crystal  space group  method  result
Ge2In3La3Pt  P-62m  DFT-r2SCAN  field gradient Vzz (Pt) -0.01 ×10²¹ V/m²
Au2LaNi3  P6/mmm  DFT-r2SCAN  field gradient Vzz (Au) -32.8 ×10²¹ V/m²; field gradient's asymmetry (Au) 0.00; quadrupole coupling size (Au) 434 MHz; highest NQR line (Au) 217 MHz
Ir2La3Pt2Si4  Immm  DFT-r2SCAN  field gradient Vzz (Ir) 2.37 ×10²¹ V/m²; field gradient's asymmetry (Ir) 0.35; quadrupole coupling size (Ir) 46.8 MHz; highest NQR line (Ir) 23.9 MHz; field gradient Vzz (Pt) 48.1 ×10²¹ V/m²; field gradient's asymmetry (Pt) 0.14
PdPtZn6  P4/mmm  DFT-r2SCAN  field gradient Vzz (Pt) -1.77 ×10²¹ V/m²; field gradient's asymmetry (Pt) 0.00
AuBa2PaS5  Cmc21  r2SCAN+rVV10  field gradient Vzz (Au) 33.8 ×10²¹ V/m²; field gradient's asymmetry (Au) 0.60; quadrupole coupling size (Au) 447 MHz; highest NQR line (Au) 236 MHz
IrK2O12Ta3  R-3m  DFT-r2SCAN  field gradient Vzz (Ir) -15.7 ×10²¹ V/m²; field gradient's asymmetry (Ir) 0.00
KLi2Au2As2  R-3m  DFT-r2SCAN  field gradient Vzz (Au) 25.0 ×10²¹ V/m²
Rh5IrZn4  P4/mmm  DFT-r2SCAN  field gradient Vzz (Ir) -13.7 ×10²¹ V/m²; field gradient's asymmetry (Ir) 0.00; quadrupole coupling size (Ir) 270 MHz; highest NQR line (Ir) 135 MHz
AuNiRh2Sc4  R-3m  DFT-r2SCAN  field gradient Vzz (Au) -2.15 ×10²¹ V/m²; field gradient's asymmetry (Au) 0.00; quadrupole coupling size (Au) 28.4 MHz; highest NQR line (Au) 14.2 MHz
Sr2Cu3AuSb4  P-4m2  DFT-r2SCAN  field gradient Vzz (Au) -4.45 ×10²¹ V/m²; field gradient's asymmetry (Au) 0.00
LaNbSi  I4/mmm  DFT-r2SCAN  field gradient Vzz (La) -3.32 ×10²¹ V/m²; field gradient's asymmetry (La) 0.47; quadrupole coupling size (La) 16.5 MHz; highest NQR line (La) 3.46 MHz; field gradient Vzz (Nb) 4.82 ×10²¹ V/m²; field gradient's asymmetry (Nb) 0.79
SrLaAuSe3  Pnma  r2SCAN+rVV10  field gradient Vzz (Au) -9.11 ×10²¹ V/m²; field gradient's asymmetry (Au) 0.84; quadrupole coupling size (Au) 121 MHz; highest NQR line (Au) 67.0 MHz
Au2BaZn9  I41/amd  DFT-r2SCAN  field gradient Vzz (Au) 15.4 ×10²¹ V/m²; field gradient's asymmetry (Au) 0.34; quadrupole coupling size (Au) 203 MHz; highest NQR line (Au) 104 MHz
AuGdPdSi2  I-4m2  DFT-r2SCAN  field gradient Vzz (Gd) 0.88 ×10²¹ V/m²; quadrupole coupling size (Gd) 27.0 MHz; highest NQR line (Gd) 13.5 MHz; field gradient Vzz (Pd) -0.86 ×10²¹ V/m²
Sc3Pt2AuIn3  P-62m  DFT-r2SCAN  field gradient Vzz (Au) 23.0 ×10²¹ V/m²; field gradient's asymmetry (Au) 0.00; quadrupole coupling size (Au) 304 MHz; highest NQR line (Au) 152 MHz
Sc2MnIr5B2  P4/mbm  DFT-r2SCAN  field gradient Vzz (B) 0.29 ×10²¹ V/m²; field gradient's asymmetry (B) 0.30
AuSi3Sr2Zn4  P-4m2  DFT-r2SCAN  field gradient Vzz (Au) -9.66 ×10²¹ V/m²; field gradient's asymmetry (Au) 0.00
AuSn5Te4  I4/mmm  r2SCAN+rVV10  field gradient Vzz (Au) -10.2 ×10²¹ V/m²; field gradient's asymmetry (Au) 0.00; quadrupole coupling size (Au) 135 MHz; highest NQR line (Au) 67.4 MHz
AuPd3  Pmmn  DFT-r2SCAN  field gradient Vzz (Au) -1.01 ×10²¹ V/m²; field gradient's asymmetry (Au) 0.96; quadrupole coupling size (Au) 13.4 MHz; highest NQR line (Au) 7.65 MHz
Ca3PtSi3  C2/m  DFT-r2SCAN  field gradient Vzz (Pt) 23.7 ×10²¹ V/m²; field gradient's asymmetry (Pt) 0.22
NiPtSr  P63/mmc  DFT-r2SCAN  field gradient Vzz (Pt) 5.08 ×10²¹ V/m²; field gradient's asymmetry (Pt) 0.00
HgIRb  P4/nmm  r2SCAN+rVV10  field gradient Vzz (Hg) 1.47 ×10²¹ V/m²; field gradient's asymmetry (Hg) 0.00
AgAuZn3  Cmcm  DFT-r2SCAN  field gradient Vzz (Au) -16.8 ×10²¹ V/m²; field gradient's asymmetry (Au) 0.57; quadrupole coupling size (Au) 222 MHz; highest NQR line (Au) 117 MHz
Ca8Pd2Pt  Cm  DFT-r2SCAN  field gradient Vzz (Pt) 6.40 ×10²¹ V/m²; field gradient's asymmetry (Pt) 0.43
Au2O3Rb8  C2/m  r2SCAN+rVV10  field gradient Vzz (Au) 2.61 ×10²¹ V/m²; field gradient's asymmetry (Au) 0.48; quadrupole coupling size (Au) 34.5 MHz; highest NQR line (Au) 17.9 MHz
Au6La2Sn  P-3m1  DFT-r2SCAN  field gradient Vzz (Au) -9.00 ×10²¹ V/m²; field gradient's asymmetry (Au) 0.41
Au4Ba8Rh  R-3m  DFT-r2SCAN  field gradient Vzz (Rh) -0.56 ×10²¹ V/m²; field gradient's asymmetry (Rh) 0.00
AgIrO3  P-1  DFT-r2SCAN  field gradient Vzz (Ir) -5.23 ×10²¹ V/m²; field gradient's asymmetry (Ir) 0.08; quadrupole coupling size (Ir) 103 MHz; highest NQR line (Ir) 51.6 MHz
AuMg2Zn3  Fmmm  DFT-r2SCAN  field gradient Vzz (Au) 21.8 ×10²¹ V/m²; field gradient's asymmetry (Au) 0.12; quadrupole coupling size (Au) 289 MHz; highest NQR line (Au) 145 MHz
CaIr3Ga2  P6/mmm  DFT-r2SCAN  field gradient Vzz (Ir) -16.3 ×10²¹ V/m²; field gradient's asymmetry (Ir) 0.33
As2AuPd7  I4/mmm  DFT-r2SCAN  field gradient Vzz (Au) 1.95 ×10²¹ V/m²; field gradient's asymmetry (Au) 0.00; quadrupole coupling size (Au) 25.8 MHz; highest NQR line (Au) 12.9 MHz
AuCY3  Pnma  DFT-r2SCAN  field gradient Vzz (Au) -7.99 ×10²¹ V/m²; field gradient's asymmetry (Au) 0.68; quadrupole coupling size (Au) 106 MHz; highest NQR line (Au) 56.8 MHz